First-principles data

compound & symmetry & functional & result \\
\hline
ordered In$_{2.5}$Al$_{0.5}$Cl$_{4}$ & F$\bar{4}$3m & r2SCAN+rVV10 & distance to the next valence band 0.00 eV \\
ZrZn$_{2}$Ga & P4/mmm & r2SCAN & electrons per atom (filled shells, Zr 4d) 3.7; band centre from the Fermi level (filled shells, Zr 4d) -1.95 eV; electrons per atom (filled shells, Zn 3d) 9.9; band centre from the Fermi level (filled shells, Zn 3d) -7.31 eV; electrons per atom (filled shells, Ga 4s) 1.3; band centre from the Fermi level (filled shells, Ga 4s) -6.54 eV \\